First-principles data

amorphous InGaZnO4 (cooled at 3 K/ps), O atom (bonded to 2 Ga and 1 Zn; 1.51 Å from the defect) at interstitial H (charge -1; as a hydroxyl; nearest metals Ga at 2.4 Å, Zn at 2.6 Å, Ga at 2.6 Å, In at 2.7 Å and In at 2.9 Å) by r2SCAN (remark: such values missed their lab check; a learned potential made the glass; metals trap two of the electrons, and in HSE06 such forms are almost never as stable as charge +1; includes a lasting rearrangement of the glass) → ¹⁷O QCC (C_Q) 3.76 MHz, asymmetry parameter η of the electric field gradient tensor 0.39
gaseous 1,2,4-triazole, N atom (bonded to C and N), isolated molecular species by PBEsol ΔSCF on r²SCAN+rVV10 geometries → N 1s XPS binding energy on the vacuum scale with single-line experimental calibration 405.91 eV, nitrogen 1s core-electron binding energy shift (ΔCEBE) from N bonded to 3 H in gaseous NH3 0.39 eV
gaseous Ir(EtCp)(cod), name: (1,5-cyclooctadiene)(ethylcyclopentadienyl)iridium by ωB97M-V without VV10//ωB97X-D3(BJ) (remark: not checked against measurements) → rotationally averaged electronic polarisability in the static limit 29.2 Å3
reactant complex of the gas-phase ligand exchange AlH(CH3)2 + AlH(CH3)2 → AlH2(CH3) + Al(CH3)3, S = 0 by r²SCAN-D4//ωB97X-D3(BJ) (remark: not checked against measurements) → ΔH(298 K) relative to separated reactants -154.0 kJ/mol
a-In–Ga–Zn–O with cation ratio In:Ga:Zn = 1:3:6, O atom (bonded to 2 Ga and 1 Zn at 1.85 to 1.90 Å), quenched sample no. 4, free of defects by LAK on r²SCAN geometries (remark: such values missed their lab check; a learned potential made the glass) → ¹⁷O QCC (C_Q) 4.45 MHz
H-covered Rh(111) at a coverage of 12.1 H atoms/nm², starting from the clean surface, reaction 1/2 H2(g) → H(surface), lateral cell area of 0.75 nm² by r²SCAN+rVV10 (remark: this method missed its lab check; its electronic state is in doubt; r2SCAN+rVV10's magnetism here may be an artefact) → cumulative average reaction energy up to this coverage, starting from zero -0.61 eV, mean energy change of the reaction on going from 8.0 nm⁻² to this coverage -0.58 eV
hydroxylated monoclinic HfO2(-111), with 2.3 terminal OH and 2.3 bridging OH per nm², reaction O-H* + MoF6 → O-MoF5* + HF (first ligand exchange), 1.31 nm² cell by r²SCAN+rVV10 (remark: this method missed its lab check on barriers; other bonds change too) → activation energy from the adsorbed state 0.92 eV, ΔE‡ measured from the infinitely separated reactants -1.97 eV, backward barrier from the adsorbed products 0.54 eV
180-degree domain wall lying in (010) in ferroelectric Pca21 ZrO2, with the tetragonal pattern reversed and the polar layers shifted by half a cell, strained across the polar axis by 0% along a and +1.5% along b by PBEsol (remark: not checked against measurements) → ΔP across the wall (O staying in its cation tetrahedron) 103.7 μC cm⁻²
an isolated pair of neutral N atoms, lowest electronic state found by scalar-relativistic r²SCAN → HOMO energy at 0.6 Å -9.61 eV, HOMO energy at 0.7 Å -10.74 eV, HOMO energy at 0.8 Å -11.09 eV, HOMO energy at 0.9 Å -10.97 eV, HOMO energy at 1 Å -10.84 eV
breaking of the Si-C bond by H2O attack on Si(CH3)2(OH)-CH3 (a molecular model of low-k organosilicate) in aqueous media, direct mechanism in pure water, no adduct, 3 extra explicit H2O, alternative to the lowest-energy path found by LC-ωPBE-D3(BJ)/SMD//B3LYP-D4 (remark: this method missed its lab check) → Gibbs energy of activation at 25 °C taken as the largest increase from the reactants or any preceding minimum 206.5 kJ/mol
a-In–Ga–Zn–O with cation ratio In:Ga:Zn = 1:3:2, H atom (neighbours Ga at 1.76 Å (which has 4 O), In at 1.94 Å (4 O); nearest O at 2.50 and 2.62 Å; H at 2.20 Å) at an O vacancy holding two H (charge 0; as two H on metals; the missing O was bonded to 2 In and 1 Ga; nearest metals In at 1.8 Å, Ga at 1.8 Å, In at 2.3 Å, Ga at 3.1 Å and Ga at 3.2 Å) by HSE06 on r²SCAN geometries (remark: such values missed their lab check, which had only other elements; a learned potential made the glass) → C_Q (e²qQ/h) of ²H 0.041 MHz, asymmetry parameter η of the electric field gradient tensor 0.74
diamond cubic Si, nitrogen-nitrogen pair (N_Si–N_i), charge 0, C2 symmetry, local vibrational mode: the 2nd highest of 4, shared by the defect's N and N by PBEsol at r²SCAN's lattice → harmonic vibrational frequency (64-site supercell, single k-point) 763 cm⁻¹
NO adsorbed on Co(0001) by detailed balance with unit sticking on RPBE//rev-vdW-DF2 (remark: the same calculation in rev-vdW-DF2 missed its lab check on binding energies) → log10 of the desorption rate constant in s⁻¹ at 200 °C -3.1, log10 of the desorption rate constant in s⁻¹ at 300 °C 0.3, log10 of the desorption rate constant in s⁻¹ at 400 °C 2.7
gas-phase reaction Si(CH3)3(OC(CH3)(CHC(CH3)(O))) → Si(CH3)(OC(CH3)(CHC(CH3)(O))) + C2H6 by r²SCAN-D4//PBE0-D3(BJ) (remark: not checked against measurements) → enthalpy of reaction at 298 K 150.5 kJ/mol
the aqueous cleavage of the Ge-H bond of GeH(GeH3)2-H (a cluster model of germanium) by water (helped by ethylenediamine), 3 further explicit waters, etchant at 1 mol/L, associative path by r²SCAN-D4/SMD//B3LYP-D4 (remark: this method missed its lab check) → Gibbs free energy of the reactant complex relative to the separated reactants at 25 °C 24.5 kJ/mol, free energy of the Ge–O bond-forming transition state TS1 relative to the isolated reactants at 25 °C 126.2 kJ/mol, ΔG of the first intermediate (adduct) vs. separated reactants at 25 °C 121.1 kJ/mol, G_rel of intermediate 2 after bond scission and attachment of a new group to the center (25 °C, reference: separated reactants) 127.5 kJ/mol, ΔG(separated reactants → product complex) at 25 °C 23.0 kJ/mol
4-layer stack of InSe in AbbA CaaC BccB CbbC stacking, atomic planes listed from the bottom, A/B/C for anions and a/b/c for cations by rev-vdW-DF2 (remark: not checked against measurements) → lattice constant a (taken from the isolated layer and kept fixed) 4.035 Å, interlayer binding energy per van der Waals gap 15.74 meV Å⁻², potential step (top vacuum minus bottom vacuum) 10.1 mV, out-of-plane 2D polarization (positive upward) 0.089 pC/m
(La, Ta)-codoped t-HfO2 (P42/nmc) with dopants on 6.25% and 6.25% of cation sites, respectively, in-plane cell vectors of the polar phase's (001) plane scaled by 0% biaxial strain, own orientation of lowest energy, one special quasi-random Hf28La2Ta2O64 cell by LDA (remark: not checked against measurements; the tetragonal cell is distorted, and is tetragonal only on average) → min(apc, bpc, cpc) 5.017 Å, median of the three pseudocubic lattice parameters 5.058 Å, longest pseudocubic lattice parameter 5.203 Å
cubic NiAl in No. 221, free-standing 3.04 nm thick (110) film, thickness of 15 atomic planes by r2SCAN → Fermi-level DOS per atom 0.415 states/(eV atom)
gas-phase protolysis Ru(CH3)Cp(CO)2 + HI → RuCpI(CO)2 + CH4 by ωB97M-V//ωB97X-D3(BJ) (remark: this method missed its lab check on activation energies) → singlet TS enthalpy relative to isolated reactants (T = 298 K) 67.0 kJ/mol
zincblende Si0.5Ge0.5, iron interstitial, ordered compound, not a random alloy, M_tot(q = +1) = 3 μB, M_tot(q = 0) = 2 μB by HISS (remark: from an extrapolated curve; such barriers missed their lab check, and real ones can be far lower) → classical hole trapping barrier from configuration-coordinate potential energy curves, defect charge 0 before capture 1.75 eV
Sn-doped monoclinic HfO2 (P21/c) with 18.8% of cation sites substituted, zero pressure, one Hf26Sn6O64 SQS by r2SCAN (remark: not checked against measurements) → total energy relative to the ferroelectric orthorhombic phase (Pca21) -48.0 meV per formula unit
NbN in P-6m2, Ru migration by the interstitial mechanism by HSE06 on r²SCAN geometries (remark: not checked against measurements; a hybrid on so coarse a k-mesh is unreliable in a metal) → migration barrier within the (001) plane 2.01 eV
CuAu-I ordered In0.5Ga0.5As in No. 115, interstitial chlorine (Cl_i) diffusion, an ordered alloy, path: the lowest for long-range travel within one plane, charge +1 by r2SCAN (remark: a rival form or path lies close; not checked against measurements) → migration volume ΔVm = ∂Em/∂P 2.5 Å3, ∂Em/∂ε_biax in the (001) plane, tensile strain positive -53 meV/%, min. dE_m/dε over orientations (uniaxial stress ∥ [100], tetragonal cell, tensile ε > 0) -85 meV/%, maximum strain derivative of the migration barrier over orientations, for tensile strain under uniaxial stress along [100] of the tetragonal cell 33 meV/%
CH2CN(ads) → CH2(ads) + CN(ads) on NiSi2(111) with Si termination by RPBE//rev-vdW-DF2 (remark: not checked against measurements) → ΔE_rxn (species adsorbed separately) 0.58 eV
Au atom occupying an Ru site in amorphous Ru50Ta50, mean across local environments, one per site by RPBE on r²SCAN geometries (remark: not checked against measurements; a learned potential made the glass; only 1 site gave a value; sites were chosen for an easy hop of the host's atom) → binding energy to a neighboring Ru vacancy (positive = attractive) 0.24 eV, barrier to jump into a neighbouring Ru vacancy 0.73 eV
3R-MoS2, copper replacing molybdenum by DD-RSH-CAM → distance between Cu and its nearest neighbor S in the -3 charge state 2.30 Å, off-center distance of the Cu dopant, charge state -3 0.49 Å
gaseous HfCl2, name: hafnium dichloride by B2GP-PLYP-D3(BJ)//ωB97X-D3(BJ) (remark: not checked against measurements; spin-contaminated) → vertical IE 8.03 eV, adiabatic ionisation potential (AIP) 7.46 eV, VEA 1.27 eV, adiabatic electron affinity 1.35 eV
a-In–Ga–Zn–O with cation ratio In:Ga:Zn = 10:1:1, hydroxyl's O at interstitial H (charge +1) by HSE06 on r²SCAN geometries (remark: such values missed their lab check; a learned potential made the glass; some sites aren't minima in HSE06; some sites include a lasting rearrangement of the glass) → size of the quadrupole coupling C_Q of ¹⁷O (mean over the 7 sites where it's bonded to 3 In) 5.19 MHz
a-In–Ga–Zn–O with cation ratio In:Ga:Zn = 2:3:1, O atom (bonded to 3 Ga at 1.86 to 1.92 Å), quenched sample no. 1, free of defects by LAK on r²SCAN geometries (remark: such values missed their lab check; a learned potential made the glass) → ¹⁷O QCC (C_Q) 6.36 MHz
an isolated pair of neutral Na and Al atoms, lowest electronic state found, relative to the separate atoms by scalar-relativistic CCSD(T) (remark: not checked against measurements) → energy relative to the separated atoms at R = 0.8 Å 93.72 eV, energy relative to the separated atoms at R = 0.9 Å 57.38 eV, energy relative to the separated atoms at R = 1 Å 36.59 eV, energy relative to the separated atoms at R = 1.1 Å 24.38 eV, energy relative to the separated atoms at R = 1.2 Å 16.97 eV, energy relative to the separated atoms at R = 1.3 Å 12.27 eV
a shorted capacitor of wurtzite Al0.75Sc0.25N (0001) between B-ended ZrB2(0001) electrodes, 8 cation planes thick, ordered alloy with zigzag chains of the rarer cation, AlB2-type ZrB2 strained to fit the film, abrupt single-domain model by TASK on r²SCAN+rVV10 geometries (remark: the same calculation in r2SCAN+rVV10 missed its lab check; includes any change in the interface's bonding) → ferroelectric modulation of the electron barrier height (polarisation away from minus towards the electrode) -1.28 eV
OH-covered Cu2O(100) (5.6 bridging OH per nm²), a model for native Cu oxide, reaction Hf(NMe2)4 → Hf(NMe2)3* + NMe2* (Hf(NMe2)4 = tetrakis(dimethylamido)hafnium) at a full inhibitor layer of butylphosphonic acid (bound by BuPO3H2 + OH* → PC4H10O3* + H2O; 5.6 per nm²), less one molecule per cell,, 1.43 nm² slab cell, gas phase at 10 Pa by transition-state theory on HSE06-D3(BJ)//r²SCAN+rVV10 (remark: not checked against measurements; from a constrained structure, not a true saddle; the final products' energy is unknown; the reference layer relaxed to a lower form; with estimated vibrations) → log10 of net reaction events per site per second at 150 °C, disregarding competing reactions -93.4, log10 of net reaction events per site per second at 250 °C, disregarding competing reactions -76.6, log10 of net reaction events per site per second at 350 °C, disregarding competing reactions -65.1